Calculated properties

Crystal & Functional & Remark & Result \\
\hline
W71Zr29 glass (at.%) & r2SCAN & a learned potential made the glass; some cells are partly ordered & specific heat capacity in the harmonic approximation at 500 K 0.157 kJ/(kg K); specific heat capacity in the harmonic approximation at 600 K 0.157 kJ/(kg K) \\
amorphous Si17Te83 & r2SCAN+rVV10 & a learned potential made the glass & specific heat capacity in the harmonic approximation at 500 K 0.221 kJ/(kg K); specific heat capacity in the harmonic approximation at 600 K 0.222 kJ/(kg K) \\
In2O3–HfO2–SiO2 glass (41.8 mol% In2O3, 34 mol% HfO2, 24.1 mol% SiO2) & r2SCAN+rVV10 & a learned potential made the glass & specific heat capacity in the harmonic approximation at 500 K 0.418 kJ/(kg K); specific heat capacity in the harmonic approximation at 600 K 0.433 kJ/(kg K) \\
Al2O3–La2O3–HfO2 glass (36.6 mol% Al2O3, 26 mol% La2O3, 37.4 mol% HfO2) & r2SCAN+rVV10 & a learned potential made the glass & specific heat capacity in the harmonic approximation at 100 K 0.162 kJ/(kg K); specific heat capacity in the harmonic approximation at 150 K 0.241 kJ/(kg K); specific heat capacity in the harmonic approximation at 200 K 0.304 kJ/(kg K); specific heat capacity in the harmonic approximation at 250 K 0.352 kJ/(kg K); specific heat capacity in the harmonic approximation at 300 K 0.388 kJ/(kg K); specific heat capacity in the harmonic approximation at 400 K 0.436 kJ/(kg K) \\
ZrO2–HfO2–Ta2O5–TiO2 glass (35 mol% ZrO2, 31.6 mol% HfO2, 13 mol% Ta2O5, 20.3 mol% TiO2) & r2SCAN+rVV10 & a learned potential made the glass & specific heat capacity in the harmonic approximation at 500 K 0.425 kJ/(kg K); specific heat capacity in the harmonic approximation at 600 K 0.440 kJ/(kg K) \\
ZrO2-HfO2 glass (molar ratio 54:46) & r2SCAN+rVV10 & a learned potential made the glass & specific heat capacity in the harmonic approximation at 100 K 0.139 kJ/(kg K); specific heat capacity in the harmonic approximation at 150 K 0.214 kJ/(kg K); specific heat capacity in the harmonic approximation at 200 K 0.272 kJ/(kg K); specific heat capacity in the harmonic approximation at 250 K 0.316 kJ/(kg K); specific heat capacity in the harmonic approximation at 300 K 0.347 kJ/(kg K); specific heat capacity in the harmonic approximation at 400 K 0.387 kJ/(kg K) \\
SnO2–Ga2O3–WO3 glass (61.5 mol% SnO2, 18.3 mol% Ga2O3, 20.1 mol% WO3) & r2SCAN+rVV10 & a learned potential made the glass & specific heat capacity in the harmonic approximation at 500 K 0.450 kJ/(kg K); specific heat capacity in the harmonic approximation at 600 K 0.467 kJ/(kg K) \\
Ta2O5–TiO2–Sc2O3 glass (40.9 mol% Ta2O5, 54 mol% TiO2, 5.1 mol% Sc2O3) & r2SCAN+rVV10 & a learned potential made the glass & specific heat capacity in the harmonic approximation at 100 K 0.152 kJ/(kg K); specific heat capacity in the harmonic approximation at 150 K 0.231 kJ/(kg K); specific heat capacity in the harmonic approximation at 200 K 0.292 kJ/(kg K); specific heat capacity in the harmonic approximation at 250 K 0.339 kJ/(kg K); specific heat capacity in the harmonic approximation at 300 K 0.375 kJ/(kg K); specific heat capacity in the harmonic approximation at 400 K 0.421 kJ/(kg K) \\
Si0.58Y0.37Al0.05O1.42N0.25 glass & r2SCAN+rVV10 & a learned potential made the glass & specific heat capacity in the harmonic approximation at 500 K 0.716 kJ/(kg K); specific heat capacity in the harmonic approximation at 600 K 0.754 kJ/(kg K) \\
SiO2–La2O3 glass (83.7 mol% SiO2, 16.3 mol% La2O3) & r2SCAN+rVV10 & a learned potential made the glass & specific heat capacity in the harmonic approximation at 500 K 0.655 kJ/(kg K); specific heat capacity in the harmonic approximation at 600 K 0.691 kJ/(kg K) \\
Zr75Mo25 glass & r2SCAN & a learned potential made the glass & specific heat capacity in the harmonic approximation at 100 K 0.198 kJ/(kg K); specific heat capacity in the harmonic approximation at 150 K 0.233 kJ/(kg K); specific heat capacity in the harmonic approximation at 200 K 0.248 kJ/(kg K); specific heat capacity in the harmonic approximation at 250 K 0.256 kJ/(kg K); specific heat capacity in the harmonic approximation at 300 K 0.260 kJ/(kg K); specific heat capacity in the harmonic approximation at 400 K 0.264 kJ/(kg K) \\
Ge14Sb24Te62 glass (at.%) & r2SCAN+rVV10 & a learned potential made the glass & specific heat capacity in the harmonic approximation at 500 K 0.209 kJ/(kg K); specific heat capacity in the harmonic approximation at 600 K 0.209 kJ/(kg K) \\
C35Si35B30 glass (ρ = 2.308 g/cm³) & r2SCAN+rVV10 & a learned potential made the glass & specific heat capacity in the harmonic approximation at 500 K 1.15 kJ/(kg K); specific heat capacity in the harmonic approximation at 600 K 1.22 kJ/(kg K) \\
HfO2–Sc2O3 glass (78 mol% HfO2, 22 mol% Sc2O3) & r2SCAN+rVV10 & a learned potential made the glass & specific heat capacity in the harmonic approximation at 500 K 0.394 kJ/(kg K); specific heat capacity in the harmonic approximation at 600 K 0.407 kJ/(kg K) \\
amorphous Ti56Co44 & r2SCAN & a learned potential made the glass & specific heat capacity in the harmonic approximation at 100 K 0.272 kJ/(kg K); specific heat capacity in the harmonic approximation at 150 K 0.360 kJ/(kg K); specific heat capacity in the harmonic approximation at 200 K 0.403 kJ/(kg K); specific heat capacity in the harmonic approximation at 250 K 0.426 kJ/(kg K); specific heat capacity in the harmonic approximation at 300 K 0.440 kJ/(kg K); specific heat capacity in the harmonic approximation at 400 K 0.454 kJ/(kg K) \\
Ge9As39Se52 glass (at.%) & r2SCAN+rVV10 & a learned potential made the glass & specific heat capacity in the harmonic approximation at 500 K 0.318 kJ/(kg K); specific heat capacity in the harmonic approximation at 600 K 0.320 kJ/(kg K) \\
amorphous Co73B27 & r2SCAN & a learned potential made the glass & specific heat capacity in the harmonic approximation at 500 K 0.507 kJ/(kg K); specific heat capacity in the harmonic approximation at 600 K 0.517 kJ/(kg K) \\
Ni57W43 glass (at.%) & r2SCAN & a learned potential made the glass; some cells are partly ordered & specific heat capacity in the harmonic approximation at 100 K 0.136 kJ/(kg K); specific heat capacity in the harmonic approximation at 150 K 0.173 kJ/(kg K); specific heat capacity in the harmonic approximation at 200 K 0.192 kJ/(kg K); specific heat capacity in the harmonic approximation at 250 K 0.201 kJ/(kg K); specific heat capacity in the harmonic approximation at 300 K 0.207 kJ/(kg K); specific heat capacity in the harmonic approximation at 400 K 0.213 kJ/(kg K) \\
Ta78Ni22 glass (at.%) & r2SCAN & a learned potential made the glass; some cells are partly ordered & specific heat capacity in the harmonic approximation at 500 K 0.160 kJ/(kg K); specific heat capacity in the harmonic approximation at 600 K 0.160 kJ/(kg K) \\
amorphous Si36H27B21N16 at 2.011 g/cm³ & r2SCAN+rVV10 & a learned potential made the glass & specific heat capacity in the harmonic approximation at 100 K 0.289 kJ/(kg K); specific heat capacity in the harmonic approximation at 150 K 0.473 kJ/(kg K); specific heat capacity in the harmonic approximation at 200 K 0.639 kJ/(kg K); specific heat capacity in the harmonic approximation at 250 K 0.781 kJ/(kg K); specific heat capacity in the harmonic approximation at 300 K 0.901 kJ/(kg K); specific heat capacity in the harmonic approximation at 400 K 1.08 kJ/(kg K) \\
C72H7Si21 glass (ρ = 1.979 g/cm³) & r2SCAN+rVV10 & a learned potential made the glass & specific heat capacity in the harmonic approximation at 500 K 1.16 kJ/(kg K); specific heat capacity in the harmonic approximation at 600 K 1.27 kJ/(kg K) \\
W90Si10 glass & r2SCAN & a learned potential made the glass; some cells are partly ordered & specific heat capacity in the harmonic approximation at 500 K 0.145 kJ/(kg K); specific heat capacity in the harmonic approximation at 600 K 0.146 kJ/(kg K) \\
In2O3–HfO2 glass (53.8 mol% In2O3, 46.2 mol% HfO2) & r2SCAN+rVV10 & a learned potential made the glass & specific heat capacity in the harmonic approximation at 100 K 0.148 kJ/(kg K); specific heat capacity in the harmonic approximation at 150 K 0.213 kJ/(kg K); specific heat capacity in the harmonic approximation at 200 K 0.263 kJ/(kg K); specific heat capacity in the harmonic approximation at 250 K 0.299 kJ/(kg K); specific heat capacity in the harmonic approximation at 300 K 0.325 kJ/(kg K); specific heat capacity in the harmonic approximation at 400 K 0.357 kJ/(kg K) \\
Si0.5Ca0.29B0.21O1.31N0.2 glass & r2SCAN+rVV10 & a learned potential made the glass & specific heat capacity in the harmonic approximation at 100 K 0.283 kJ/(kg K); specific heat capacity in the harmonic approximation at 150 K 0.436 kJ/(kg K); specific heat capacity in the harmonic approximation at 200 K 0.560 kJ/(kg K); specific heat capacity in the harmonic approximation at 250 K 0.663 kJ/(kg K); specific heat capacity in the harmonic approximation at 300 K 0.748 kJ/(kg K); specific heat capacity in the harmonic approximation at 400 K 0.876 kJ/(kg K) \\